Computed values

crystal; case; functional; remark; principal ²⁷Al hyperfine value (smallest in size) [MHz]; principal ²⁷Al hyperfine value (middle in size) [MHz]; principal ²⁷Al hyperfine value (largest in size) [MHz]
sapphire (Al2O3); Bi on the Al site, charge -1, spin 1/2, about C3 symmetry, nucleus: Al with 6 O at 1.80 to 1.99 Å, 3.92 Å from the atom with the most spin, mean of 3 alike; HSE06 hybrid DFT; the isotropic part lacks core polarization; 3.45; 3.87; 5.18